Calculated properties

Formula & System & Theory & Remark & XPS binding-energy shift of O 1s from the same atom's defect-free value [eV] & Initial-state contribution to the O 1s core-level shift relative to the same atom without the defect [eV] & Final-state contribution to the O 1s core-level shift relative to the same atom without the defect [eV] \\
\hline
amorphous SiO2 between TiN(001) electrodes with 1.7 more O per nm² & O atom (bonded to 1 Si at 1.63 Å and 1 Ti at 1.89 Å with an angle of 103°; 3.0 Å from the defect's centre; 2.1 Å into the amorphous SiO2 from the electrode's outer plane) at C on O's site (2.7 Å into the amorphous SiO2 from the electrode's outer plane) in a stack & PBEsol ΔSCF on r2SCAN geometries & atoms' shifts narrowly missed their lab check; one small model of the interface; atoms move off their sites & -2.13 & -0.84 & -1.29 \\